At the HSE06 level, Pb2Se3S [Fmm2, no. 42] (remark: doubtful: it includes the strain energy of another functional's geometry) shows an energy of mixing from PbSe2 and PbS2 in the I4/mcm structure of 12.69 meV/atom.